{"formula": "gas-phase abstraction Ta((CH3)3CN)(N(CH3)2)3 + CH3 → Ta((CH3)3CN)(CH3NCH2)(N(CH3)2)2 + CH4", "xc": "transition-state theory with Eckart tunneling on ωB97M-V//ωB97X-D3(BJ)", "remark": "not checked against measurements", "log10 of the reaction probability per collision (100 °C, high-pressure limit)": -8.1, "log10 of the reaction probability per collision (200 °C, high-pressure limit)": -7.3, "log10 of the reaction probability per collision (300 °C, high-pressure limit)": -6.7, "log10 of the reaction probability per collision (400 °C, high-pressure limit)": -6.3}
{"formula": "the gas-phase reaction HfCp2Cl2 + cyclo[CH2SiH2CH2SiH2] → Hf(CH2SiH2CH2SiH2Cl)Cp2Cl", "case": "second reactant: a molecular model of a carbosilane ring of two Si; surface modeled: a low-k organosilicate", "xc": "transition-state theory with Eckart tunneling on ωB97M-V//ωB97X-D3(BJ)", "remark": "not checked against measurements; another of the model's groups binds in the highest saddle, which may lie too low", "log10 of the reaction probability per collision (100 °C, high-pressure limit)": -25.7, "log10 of the reaction probability per collision (200 °C, high-pressure limit)": -21.7, "log10 of the reaction probability per collision (300 °C, high-pressure limit)": -19.1, "log10 of the reaction probability per collision (400 °C, high-pressure limit)": -17.3}
{"formula": "gas-phase abstraction SiH(N(CH3)2)3 + O → SiH(N(CH2)(CH3))(N(CH3)2)2 + OH", "xc": "transition-state theory with Eckart tunneling on ωB97M-V//ωB97X-D3(BJ)", "remark": "overstated, as the saddle lies below the reactants", "log10 of the reaction probability per collision (100 °C, high-pressure limit)": -1.9, "log10 of the reaction probability per collision (200 °C, high-pressure limit)": -2.0, "log10 of the reaction probability per collision (300 °C, high-pressure limit)": -2.1, "log10 of the reaction probability per collision (400 °C, high-pressure limit)": -2.2}
{"formula": "the gas-phase protolysis CrO2Cl2 + HN(CH3)2 → CrO2(N(CH3)2)Cl + HCl", "xc": "transition-state theory with Eckart tunneling on ωB97M-V//ωB97X-D3(BJ)", "remark": "this method missed its lab check on rates", "log10 of the reaction probability per collision (100 °C, high-pressure limit)": -9.7, "log10 of the reaction probability per collision (200 °C, high-pressure limit)": -8.8, "log10 of the reaction probability per collision (300 °C, high-pressure limit)": -8.1, "log10 of the reaction probability per collision (400 °C, high-pressure limit)": -7.7}